First-principles data

Q: What does DFT-PBE give for LaScO3 (space group P3m1) (remark: doubtful: it includes the strain energy of another functional's geometry)?
A: The formation energy is -3.30 eV per atom.

Task: estimate the DFT (r2SCAN) result for BST 50/50 (space group I4mm).
Answer: formation energy -3.47 eV per atom